First-principles data

## free-standing monolayer 1H-MoTe2 with one Te vacancy in the upper face, in a periodic sheet of 62 atoms
HSE06+rVV10 on r2SCAN+rVV10 geometries results
highest filled level relative to the vacuum (upper face): -5.35 eV
lowest empty level relative to the vacuum (upper face): -3.97 eV

## indium-doped wurtzite GaN (16.7% of cation sites), stress-free, Ga40In8N48 SQS supercell, one configuration
r2SCAN+rVV10 results
average Born effective charge of Ga perpendicular to the c axis: 2.66 e
mean Z*_33 of Ga (3 ∥ c): 2.79 e
average Born effective charge of In perpendicular to the c axis: 2.76 e
mean Z*_33 of In (3 ∥ c): 2.95 e
average Born effective charge of N perpendicular to the c axis: -2.68 e
mean Z*_33 of N (3 ∥ c): -2.82 e

## unsupported 8-cation-layer Hf0.5Zr0.5O2 (010) slab cleaved from the monoclinic P21/c phase, alternating Hf and Zr planes, bare surfaces
r2SCAN+rVV10 results
remark: not checked against measurements
average Bader charge per cation in cation layer 7 from the higher-E_vac surface: 2.65 e
average Bader charge per cation in cation layer 8 from the higher-E_vac surface: 2.62 e

## perovskite SrTiO3 supercell of 4 formula units with 2 Ti replaced by In and 1 O removed, most stable arrangement identified, unstressed, Cm (No. 8), pseudo-cubic frame a ≤ b ≤ c, mechanically clamped monodomain at 0 K
r2SCAN+rVV10 with PBEsol's Born charges and ε∞ results
remark: this method missed its lab check; omits the quantum motion that keeps real SrTiO3 non-polar
avg. static dielectric constant κ: 21.6
static relative permittivity along the a axis: 26.1
ε_b(0): 23.0
static k value in the c direction: 15.8

## [In(OH)2(H2O)4]⁺(aq) = [In(OH)3(H2O)3](aq) + H⁺(aq)
ωB97M-V/C-PCM//B3LYP-D4 with no outer waters and a literature proton hydration energy results
remark: the same calculation in ωB97M-V/SMD missed its lab check
acid dissociation constant (pKa) at 25 °C: 4.3

## amorphous In-Ga-Zn oxide (In:Ga:Zn = 5:1:6), O atom (neighbours Zn at 1.92 Å (which has 5 O), In at 2.04 Å (6 O), In at 2.09 Å (6 O); 3.72 Å from the defect) at interstitial H (charge -1; as H on metal; nearest metals Zn at 1.7 Å, Zn at 1.8 Å, In at 2.6 Å, In at 2.9 Å and Ga at 3.0 Å)
DFT (r2SCAN) results
remark: such values missed their lab check; a learned potential made the glass; usually not the lowest form at this charge
C_Q (e²qQ/h) of ¹⁷O: 4.25 MHz
EFG asymmetry parameter η: 0.49

## diamond-cubic Ge (Fd-3m), Cr on Ge's site, net spin 2 μB at charge 0 and 3 μB at charge -1
r2SCAN + one-dimensional multiphonon theory with HSE06 coupling results
remark: may be a broken-symmetry spin state; the carrier changes its orbital on the way; from an extrapolated curve; other routes probably dominate; such values missed their lab check badly, and real capture can be far faster
direct MPE electron capture cross section at 300 K (initial charge 0): 6.2e-16 cm²

## reaction Mo(OH)* → Mo* + OH* on Mo/Si-terminated tetragonal MoSi2(110)
r2SCAN+rVV10//rev-vdW-DF2 results
remark: this method puts whole depositions too far uphill
energy of reaction with all species adsorbed separately: 0.67 eV

## gaseous tetraethoxozirconium (Zr(OEt)4), O atom (bonded to C and Zr; one of 4 alike), one molecule in free space
HSE06 ΔSCF on r2SCAN+rVV10 geometries results
remark: its lab check passed, but lacked some of these elements
O 1s binding energy (referenced to the vacuum level, calibrated to one measured line): 536.49 eV
O 1s binding energy shift relative to O bonded to 2 H in gas-phase H2O: -3.41 eV

## a-InGaZnO4 (cooling rate 270 K/ps), In atom (bonded to 6 O at 2.05 to 2.32 Å), defect-free quenched configuration #6
DFT (r2SCAN) results
remark: such values missed their lab check, which had only other elements; a learned potential made the glass
¹¹⁵In quadrupolar coupling constant C_Q: 180 MHz
EFG asymmetry parameter η: 0.83

## Cu, C(i) diffusion, path: the lowest for long-range travel
RPBE results
remark: the same calculation in PBEsol missed its lab check
lowest eigenvalue of the saddle-point elastic dipole tensor relative to the orientation-averaged ground state (positive for lattice expansion): -3.3 eV
intermediate principal component of the activation elastic dipole, saddle point minus orientation-averaged ground state (positive if it expands the crystal): -2.7 eV
maximum eigenvalue of the elastic dipole difference P_saddle − ⟨P_gs⟩, with ⟨ ⟩ the average over orientations (positive = expansive): 11.1 eV

## the reaction Co(CH2CHCH2)(CO)2* → Co(CH2CHCH2)(CO)* + CO* on Co/Si-terminated CoSi(100)
rev-vdW-DF2 results
remark: the barrier may be too low, as DFT didn't follow the whole path
TS Co···C distance (bond cleavage): 2.35 Å
magnitude of the imaginary frequency at the transition state in the rigid-slab approximation: 103 cm-1
net QTAIM charge on the adsorbate in the transition state: -0.60 e
ZPE correction to E_a,fwd: 0.01 eV